crystal  symmetry  system  theory  remark  result
bare a-InGaZnO4 surface  -  O atom (bonded to H and O, and to Zn of the surface; donating an H bond to O) of intact adsorbed H2O2, coverage 0.86 × 10¹⁴ cm⁻²  r²SCAN+rVV10  one small patch, and a learned potential made the glass; at best metastable, as a reacted form is lower  bond length O-H 1.00 Å; bond length O-O 1.45 Å; bond length O-Zn (to the surface) 2.10 Å; hydrogen-bond length from H to its acceptor (donated to O) 1.76 Å; height above the adsorbate-free surface's top heavy atom -1.3 Å
reactant-side complex (gas-phase addition, MoO2Br2 + NH3 → Mo(NH2O)(OH)Br2)  -  S = 0  ωB97X-D3(BJ)  -  entropy at 298 K and 1 bar relative to the separated reactants -144.0 J/(mol K); Mo-N distance (additional bond between the two reactants) 2.29 Å; Mo-N Mayer bond order (additional bond between the two reactants) 0.44; total Hirshfeld charge on the first reactant's atoms -0.27 e
gaseous CuCl(thf)  -  name: chloro(tetrahydrofuran)copper  ωB97M-V//ωB97X-D3(BJ)  not checked against measurements  adiabatic electron affinity (the anion is in loosely held pieces) 0.21 eV; anion vertical detachment energy (the anion is in loosely held pieces) 1.65 eV
hydroxylated (-111) surface of monoclinic ZrO2, with 4.5 bridging OH groups per nm²  -  reaction O-H* + MoO2Cl2 → O-MoO2Cl* + HCl at a full inhibitor layer of butanal (bound by butanal + H* → C4H9O*; 3.0 per nm²), less one molecule per cell,, lateral cell area 1.33 nm², under 10 Pa of gas  transition-state theory on rev-vdW-DF2//r²SCAN+rVV10  not checked against measurements; from a constrained structure, not a true saddle; the products lie above the transition state; with estimated vibrations  Arrhenius activation energy of the reaction from the adsorbed state (400 °C) 0.86 eV; log10 of the rate constant of the reaction from the adsorbed state in s⁻¹ (400 °C) 6.8; log10 of the reaction probability per collision (400 °C) 0.0
α-cristobalite SiO2(101) with 4.9 single silanols per nm²  -  N atom (in C9H24HfN3; bonded to 2 C and Hf; one of 3 alike) of the adsorbed product of the step O-H* + Hf(NEtMe)4 → O-Hf(NEtMe)3* + HNEtMe, coverage 0.61 per nm²  r²SCAN+rVV10  the product may have lower forms  bond length N-C 1.45 Å; bond length N-Hf 2.04 Å; height above the adsorbate-free surface's top heavy atom 2.4 Å
amorphous InGaZnO_x (In/Ga/Zn molar ratio 1/3/6)  -  Zn atom (neighbours O at 1.99, 2.04 and 2.06 Å; H at 1.71 Å; nearest metal Ga at 3.13 Å; 1.71 Å from the defect) at an O vacancy holding one H (charge 0; as H on metal; the missing O was bonded to 4 Zn; nearest metals Zn at 2.0 Å, Zn at 2.0 Å, Zn at 2.0 Å, Zn at 2.2 Å and Zn at 3.2 Å)  LAK on r²SCAN geometries  a learned potential made the glass; it may ionize in a larger cell; this form is never the stable one in HSE06  net s spin on the atom (in its PAW sphere) -0.005 electrons; net p spin on the atom (in its PAW sphere) 0.000 electrons; net d spin on the atom (in its PAW sphere) 0.009 electrons
CH2NHC adsorbed on Ni(111)  -  -  optB88-vdW//rev-vdW-DF2  the same calculation in rev-vdW-DF2 missed its lab check  formation energy (against CH4(g), NH3(g) and H2(g)) 2.79 eV
β-silicon nitride  -  point defect H_N, N(2c) site on the C_3 axis, q = +2, no phonon–carrier scattering, n_def = 1×10²⁰ cm⁻³, T = 300 K, BTE-RTA  HSE06 (partly with r²SCAN force constants) + T-matrix and Boltzmann transport  the same calculation in r2SCAN missed its lab check on dopants that give free carriers; the defect's scattering is probably a little low; this method makes the pure crystal's conductivity far too high; rough, as a distortion around the defect is nearly unstable  phonon frequency (below which 50% of the heat is carried) 3.2 THz; phonon mean free path (below which 50% of the heat is carried) 280 nm
single substitutional Ta impurity in the surface plane of W(110)  -  -  rev-vdW-DF2  -  height of Ta above the clean surface's top atoms 0.11 Å; displacement of Ta from the lattice site 0.11 Å; distance from Ta to the nearest W 2.78 Å; Bader charge of Ta 0.54 e; largest displacement of a host atom 0.03 Å
pristine Mo(110)  -  surface Mo atom (bonded to 10 Mo, and to Si of the adsorbate; level with the adsorbate-free surface's top heavy atom; one of 4 alike) beside reacted SiCl2 (split into Si (on Mo) and 2 × Cl (on Mo)), coverage 0.89 × 10¹⁴ cm⁻²  RPBE ΔSCF on r²SCAN+rVV10 geometries  its lab check passed, but had no case like this; other products may be lower  core-level Mo 3d5/2 binding energy (from the Fermi level, calibrated to one measured line) 227.64 eV; core-level Mo 3d5/2 binding-energy shift (relative to the substrate's own line) -0.26 eV
zinc-blende GaAs  F-43m  As on Ga's site next to interstitial H, charge -1, atom: Ga with 4 As at 2.41 to 2.48 Å, 4.5 Å from the defect  PBEsol ΔSCF on r²SCAN geometries  such values missed their lab check, which had only other elements; one k-point can split like atoms by about 0.3 eV  core-level Ga 2p binding-energy shift (relative to the perfect crystal) -0.33 eV
C  Fd-3m  Be on C's site, charge -2, no free-carrier scattering, 1e20 defects/cm³  HSE06 (partly with r²SCAN force constants) + T-matrix and Boltzmann transport  the same calculation in r2SCAN missed its lab check on dopants that give free carriers; from a small supercell, whose images affect the defect strongly  lattice thermal conductivity at 200 K 3180 W/(m K); lattice thermal conductivity at 400 K 1060 W/(m K); lattice thermal conductivity at 600 K 749 W/(m K)
AlH3(NMe3) adsorbed on Ru(0001), with a quarter layer of O in hcp hollows (2×2)  -  0.99 intact molecules per nm²  r²SCAN+rVV10  at best metastable, as a reacted form is lower in r2SCAN+rVV10  shortest bond from adsorbate Al to surface O 2.00 Å; shortest bond from adsorbate H to surface Ru 1.68 Å; largest change in Al-H bond length on adsorption 0.230 Å; largest change in Al-N bond length on adsorption 0.096 Å
H at an interstitial site in amorphous Ga-Zn oxide (Ga:Zn = 2:1 at. ratio)  -  average of all samples  DD-PBE0 + transition-state theory with r²SCAN prefactors  a learned potential made the glass; the activation energy is too high, to judge by measurements  activation energy of the defect's diffusivity (charge +1, 100 to 400 °C) 1.25 eV
HF-induced Si–Si bond scission in the silicon model cluster Si(SiH3)2(OH)–SiH3 in the aqueous phase  -  1 M etchant, 3 more waters treated explicitly, associative channel  PBE0-D3(BJ)/SMD//B3LYP-D4  this method missed its lab check  Gibbs energy barrier at 25 °C (largest rise from the reactants or any minimum reached first) 97.1 kJ/mol; log10 of the Eyring rate per bond in s⁻¹ (25 °C, 1 mol/L of etchant) -4.2
amorphous HfO2 with 6.7 OH per nm²  -  reaction [C2H5O]* + MoCl5 → Cl* + [C2H5O]MoCl4 at a full inhibitor layer of ethanol (bound by EtOH + OH* → C2H5O* + H2O; 5.9 per nm²), less one molecule per cell,, 1.19 nm² cell  rev-vdW-DF2//r²SCAN+rVV10  not checked against measurements; a structure isn't fully relaxed; from a constrained structure, not a true saddle; one patch of a glass that a learned potential made; the top may be a constrained point on the way into the layer  transition-state energy (relative to the separated reactants) 0.00 eV